{"compound": "bare Ru(0001) versus α-cristobalite SiO2(101) with 4.9 Cl per nm²", "system": "initial uptake of tricarbonyl(trimethylenemethane)ruthenium after the inhibitor aniline (100 Pa; a layer with a one-molecule gap in each cell wherever it stays), precursor at 10 Pa", "method": "transition-state theory on optB88-vdW//r2SCAN+rVV10 (no better than guessing on published processes)", "remark": "r2SCAN+rVV10 missed its lab check on sticking probabilities; first steps on ideal surfaces, not a film's selectivity; this approach missed its lab check on selectivity; uptake on Ru(0001) may be too high", "log10 of the uptake rate on Ru(0001) over that on chlorinated cristobalite (150 °C)": 17.6, "log10 of the uptake rate on Ru(0001) over that on chlorinated cristobalite (250 °C)": 14.8, "log10 of the uptake rate on Ru(0001) over that on chlorinated cristobalite (350 °C)": 12.9}